First-principles data

* NbAu2 (P6/mmm): PET-OMAD-S (machine-learned potential) formation energy -0.2 eV atom⁻¹
* Ti6Al2InN3 (C2/m): LDA (remark: doubtful: it includes the strain energy of another functional's geometry) formation energy -1.3 eV atom⁻¹
* NiPbO3 (R3c): HSE06 (remark: doubtful: the cells may be in different spin or electronic states, so their differences needn't come from the stated change) formation energy -0.6 eV atom⁻¹
* Ba2MgO2I2 (I4/mmm): PBEsol formation energy -2.4 eV atom⁻¹
* Rb2HOCl (P21/m): PBEsol formation energy -1.6 eV atom⁻¹
* CaPtP (P-6m2): LDA formation energy -1.2 eV atom⁻¹
* TaRhFe (P63/mmc): r2SCAN formation energy -0.1 eV atom⁻¹
* Na3AuSe2 (R-3c): WC formation energy -0.9 eV atom⁻¹
* CsRbHgF6 (P3m1): r2SCAN+rVV10 (remark: doubtful: it includes the strain energy of another functional's geometry) formation energy -2.0 eV atom⁻¹
* Rb2Na4Ag2SO3 (Pm): r2SCAN formation energy -1.1 eV atom⁻¹
* V4RhAu3 (I4/mmm): AM05 (remark: doubtful: it includes the strain energy of another functional's geometry) formation energy -0.1 eV atom⁻¹
* CdHgSnGeAs4 (I-4): LAK (remark: doubtful: it includes the strain energy of another functional's geometry) formation energy 0.0 eV atom⁻¹